monoclinic PbCaSr2Se4 (space group P2/m), neutral Ca_Pb, 32-atom host supercell, chemical potentials taken from the elemental phases
functional: r2SCAN
defect formation enthalpy ΔHf: -3.32 eV

Hf2GaBi3 (space group P-4m2), neutral O interstitial, 24-atom cell, from the pure elements
functional: BLYP
remark: doubtful: it includes the strain energy of another functional's geometry
defect formation enthalpy ΔHf: -2.93 eV

trigonal ZnCd5Se5Te (space group P3), neutral Te_Cd (site 2 of 3), 36-atom host supercell, chemical potentials taken from the elemental phases
functional: r2SCAN+rVV10
defect formation enthalpy ΔHf: 3.05 eV

cubic Cu3Ir4O12 (space group Im-3), neutral Cu_Ir, 38-atom host supercell, chemical potentials taken from the elemental phases
functional: PBEsol
defect formation enthalpy ΔHf: 0.62 eV

orthorhombic ZnLa3O (space group Imma), neutral v_O, 30-atom host supercell, chemical potentials taken from the elemental phases
functional: TM
remark: doubtful: it includes the strain energy of another functional's geometry
defect formation enthalpy ΔHf: 6.76 eV

tetragonal Ga2Ag2Ca (space group P4/nmm), neutral v_Ga (4-fold site), 30-atom host supercell, chemical potentials taken from the elemental phases
functional: SOGGA
remark: doubtful: it includes the strain energy of another functional's geometry
defect formation enthalpy ΔHf: 1.26 eV

trigonal Al3N2As (space group P3m1), neutral v_Al (site 6 of 6), 36-atom host supercell, chemical potentials taken from the elemental phases
functional: HSE06
remark: doubtful: it includes the strain energy of another functional's geometry
defect formation enthalpy ΔHf: 2.31 eV

orthorhombic BiInTi6 (space group Amm2), neutral In_Ti (site 4 of 4), 32-atom host supercell, chemical potentials taken from the elemental phases
functional: mBEEF
remark: doubtful: it includes the strain energy of another functional's geometry
defect formation enthalpy ΔHf: 0.18 eV